DFT results

When Bi2Te2Se (space group Cm) is calculated with SevenNet-0+D3(BJ) (machine-learned potential), the polycrystalline shear modulus in the Voigt-Reuss-Hill approximation is 10.99 GPa, the Hill Young's modulus EH is 29.94 GPa, the enthalpy of mixing ΔH_mix from the R3m end members Bi2Te3 and Bi2Se3 is 3.368 meV/atom and the ν (Hill average) is 0.362.